Calculated properties

r2SCAN + Boltzmann transport with a constant mean free path predicts that Ni₃Sn₄ in C2/m (r²SCAN geometry, b < c < a setting) (remark: not checked against measurements) has an orbital magnetoresistance with the field perpendicular to the current (three-axis average, field × mean free path = 100 T nm) of 1.6 %, an orbital magnetoresistance with the field perpendicular to the current (three-axis average, field × mean free path = 1000 T nm) of 44 %, an orbital Δρ/ρ (B ∥ I, three-axis average, Bℓ = 100 T nm) of 0.82 % and an orbital Δρ/ρ (B ∥ I, three-axis average, Bℓ = 1000 T nm) of 23 %.
DFT-HSE06 gives a vacancy of As next to interstitial H in zinc-blende AlAs in F-43m (in its lowest form at each charge) (remark: not checked against measurements) a lowest eigenvalue of the elastic dipole tensor in charge state -1, with the Fermi level at the VBM (positive for lattice expansion) of -19.9 eV, a P_2 (principal elastic dipole components ordered P_1 ≤ P_2 ≤ P_3, positive = expansive), q = -1, E_F = E_VBM of -6.3 eV and a largest eigenvalue of the defect force-dipole tensor at charge -1, with the Fermi level at the valence band edge (positive when the defect expands the lattice) of 0.6 eV.
harmonic transition-state theory on rev-vdW-DF2 predicts that the surface reaction CH₃NCH₂* + O* ⟶ CH₃NCH* + OH* on the Cu(111) slab (remark: this method missed its lab check on barriers; a lower minimum lies just before the saddle) has a log10 of the site-normalized forward rate constant in s⁻¹ at unit coverages, 200 °C of 5.9, a log10 of the site-normalized forward rate constant in s⁻¹ at unit coverages, 300 °C of 7.0 and a log10 of the site-normalized forward rate constant in s⁻¹ at unit coverages, 400 °C of 7.8.
rev-vdW-DF2 predicts that the surface reaction Mo(CO)₆* + O* ⟶ Mo(CO)₅* + CO₂* on the Mo(111) slab (remark: this method missed its lab check; a lower minimum lies just before the saddle) has a transition-state energy relative to the separately adsorbed reactants of 1.35 eV.
r2SCAN on r2SCAN+rVV10 geometries predicts that the reaction Si-CH3 + H2O → Si-OH + CH4 of one molecule with one Si-CH3 bond in porous OSG (SiCOH) with CH3/Si = 2/3 (Si₂₇C₁₈O₄₅H₅₄ cell) (attack on Si bonded to 3 O and 1 C, cleaving one typical 1.84 Å bond to C that carries 3 H and 1 Si, at 111°, 111° and 111° to that bond) (remark: not checked against measurements; the glass is a bond-switching model) has a pre-reaction complex (PRC) formation energy from the free gas molecule and the empty glass host of -0.32 eV.
PBE0-D3(BJ)//ωB97X-D3(BJ) predicts that the gas-phase dissociative ionization e⁻ + PMe2(NHMe) → PMe(NHMe)⁺ + CH3 + 2 e⁻ (remark: not checked against measurements) has a thermodynamic threshold energy at 0 K of 9.35 eV.
harmonic transition-state theory on RPBE//rev-vdW-DF2 predicts that the bond scission of adsorbed CH₃NH₂ that gives CH₂NH₂* and H* on ruthenium (10-11) has a log10 k_f(200 °C) in s⁻¹ of 5.2, a log10 k_f(300 °C) in s⁻¹ of 6.4, a log10 k_f(400 °C) in s⁻¹ of 7.3, a log10 of the backward rate constant in site⁻¹ s⁻¹ at 300 °C and unit coverages of 5.8 and a log10 of the reactive sticking probability at 300 °C of -4.2.
ωB97M-V without VV10//ωB97X-D3(BJ) gives gaseous TiCl2(NEt2) (name: dichloro(diethylamido)titanium) (remark: not checked against measurements) an orientationally averaged static electronic polarizability of 18.5 Å³.
rev-vdW-DF2 predicts that the reaction Al(CH3)2ClI* → Al(CH3)2Cl* + I* on Al-terminated γ-TiAl(110) has an Al-I bond length in the transition state (breaking bond) of 3.31 Å, a rigid-slab imaginary frequency at the first-order saddle point, given as a positive number of 43 cm^-1, a q_ads(TS), net Bader charge of -0.89 e and an E_ZPE(TS) − E_ZPE(IS) of -0.01 eV.
HSE06 on r2SCAN geometries predicts that an In atom (neighbours O at 2.10, 2.18, 2.18, 2.22, 2.25 and 2.34 Å; nearest metal Zn at 2.98 Å; 3.66 Å from the defect) at interstitial H (charge 0; as H on metal; nearest metals Zn at 1.7 Å, In at 1.9 Å, In at 3.4 Å, In at 3.5 Å and Zn at 3.6 Å) in amorphous In-Ga-Zn-O (In:Ga:Zn = 3:1:1) (remark: a learned potential made the glass; the structure isn't a minimum in HSE06; this method's Ga and In couplings were 30 to 70% too small in two measured radicals; the isotropic part lacks core polarization; this form is never the stable one in HSE06) has a ¹¹⁵In isotropic hyperfine coupling constant of -59.1 MHz, a ¹¹⁵In hyperfine interaction along the principal axis of weakest coupling of -57.7 MHz, a principal hyperfine parameter A_ii of ¹¹⁵In (second largest in magnitude) of -59.1 MHz and a largest-magnitude principal value of the ¹¹⁵In hyperfine tensor of -60.5 MHz.
RPBE ΔSCF on r2SCAN+rVV10 geometries gives a Cl atom (in Cl4Si2; bonded to Si, and to Si of the surface) of reacted Si2Cl6 (split into Cl4Si2 (on Ni and Si) and 2 × Cl (on Si)) on bare NiSi(010), in the setting Pnma, whose b is the shortest axis (coverage 0.89 per nm²) (remark: its lab check passed, but had no case like this; the thin slab distorts; the surface is metastable, as it has a lower form; other products may be lower) a Cl 2p3/2 binding energy (referenced to the Fermi level, calibrated to one measured line) of 199.47 eV.
r2SCAN on r2SCAN+rVV10 geometries predicts that a C atom (in C2H3O2; bonded to 2 O and C) of reacted acetic acid (split into C2H3O2 (on Hf) and H (on N)) on aminated monoclinic HfO2(001), with 3.8 bridging NH2 and 3.8 bridging OH per nm² (coverage 0.95 per nm²) (remark: the surface is metastable, as it has a lower form; other products may be lower) has a ground-state partial charge on C from Bader analysis of 1.64 e.
ωB97X-D3(BJ) gives gaseous Te(vinyl)2⁻ (doublet, anion of: divinyltellurium) (remark: the ion is at best metastable) a stockholder (Hirshfeld) charge on Te of -0.25 e, a Hirshfeld charge on each vinyl ligand of -0.37 e, a Hirshfeld spin on Te of 0.39 and a Hirshfeld spin population on each vinyl ligand of 0.31.
a collision-limit estimate on CCSD(T)//PBE0-D3(BJ) predicts that the gas-phase reaction TaF5(NH3) → TaF5 + NH3 (remark: not checked against measurements) has a maximum possible log10 k∞ at 200 °C, k∞ in s⁻¹ of 2.9, a maximum possible log10 k∞ at 300 °C, k∞ in s⁻¹ of 5.4 and a maximum possible log10 k∞ at 400 °C, k∞ in s⁻¹ of 7.1.
DFT-HSE06 predicts that V_O in amorphous In-Zn-O (In:Zn = 2:1 at. ratio) (E_F at CBM, ½O₂ as reference state, 168-atom structure no. 1) (remark: a learned potential made the glass; not checked against measurements) has a formation energy at the most stable site in charge state +2 of 1.32 eV and a formation energy at the most stable site in charge state 0 of 2.08 eV.
DFT-PBEsol gives the asymmetric 61.9° grain boundary (1 -5 5)/(-7 -1 1) (Σ17) in fluorite AuAl2 (remark: not checked against measurements) a grain boundary energy of 0.79 J m-2.
r2SCAN on r2SCAN+rVV10 geometries gives the reaction Si-Si + NH3 → Si-NH2 + H-Si of one molecule with one Si-Si bond in SiOₓ (amorphous, x = 1.5, cell formula Si₄₄O₆₆) (for a typical Si–Si bond of 2.33 Å, with 3 O and 1 Si neighbors on the attacked atom and 1 O and 3 Si on the leaving atom, whose other bonds make angles of 104°, 108° and 114° with this bond) (remark: the same calculation in r2SCAN+rVV10 missed its lab check on reaction energies; the glass is a bond-switching model) a product-state energy with the free molecule plus empty glass as the zero of energy (negative = more stable) of 0.35 eV.
r2SCAN + a Boltzmann size-effect model predicts that LiRhIn2 in Fm-3m (averaged over orientations, single crystal with fully diffuse surfaces) (remark: not checked against measurements; its bulk resistivity comes from a calculation that missed its lab check) has a square-wire resistivity at 295 K and 5 nm linewidth of 26.8 μΩ·cm, a square-wire resistivity at 295 K and 10 nm linewidth of 17.6 μΩ·cm, a square-wire resistivity at 295 K and 20 nm linewidth of 12.9 μΩ·cm and a square-wire resistivity at 295 K and 50 nm linewidth of 10.2 μΩ·cm.
RPBE on r2SCAN geometries gives Ti on Ta's site in amorphous Ta2N (mean over sites) (remark: not checked against measurements; a learned potential made the glass; sites were chosen for an easy hop of the host's atom) a vacancy binding energy, E_b, with a neighbouring Ta vacancy (positive if attractive) of 0.16 eV, an energy barrier for hopping into an adjacent Ta vacancy of 0.68 eV and an activation energy of the vacancy hop relative to that of Ta itself (difference in barriers minus vacancy binding) of -0.15 eV.
r2SCAN+rVV10 gives a free-standing (0001) film of 7 cation layers cut from wurtzite (P63mc) GaN (bare) (remark: not checked against measurements; unsure, as the film's gap is nearly or fully closed in r2SCAN+rVV10; includes the effect of the field from its faces' net charge) a slab energy in excess of the bulk crystal divided by the total area of both surfaces of 3.533 J m-2 and a total energy minus that of bulk wurtzite (B4, P63mc) of 553.4 meV per cation.
r2SCAN+rVV10 predicts that Ru_5 on single-layer MoSe₂ (non-reacted adsorption configuration) (remark: this method missed its lab check; the flat form isn't level) has an energy of the heaped or upright form less the flat-lying form of -1.73 eV.
optB88-vdW//rev-vdW-DF2 predicts that the reaction Mo((CH3)3CN)2(NH2)* → Mo((CH3)3CN)2(NH)* + H* on Mo/N-terminated β-Mo2N(001) (remark: this method puts whole depositions too far uphill; the program warned about an electronic state) has a surface reaction energy ΔE, each adsorbate in its own cell of -0.01 eV.
HSE06 on r2SCAN+rVV10 geometries predicts that (Mg, Nb)-codoped GaN in the rocksalt structure (4.17% and 2.08% of cation sites, respectively) (fully relaxed, single Ga₄₅Mg₂NbN₄₈ SQS) (remark: the same calculation in r2SCAN+rVV10 missed its lab check) has an energy referenced to the wurtzite polymorph of 856.3 meV per formula unit.
DFT (LDA) predicts that tetragonal Hf₀.₅Zr₀.₅O₂:In,Nb (P42/nmc, 12.5% In and 12.5% Nb relative to all cations) (fully relaxed, single Hf₁₂Zr₁₂In₄Nb₄O₆₄ SQS) (remark: not checked against measurements) has a calculated bandgap energy (counting any defect levels) of 3.2 eV.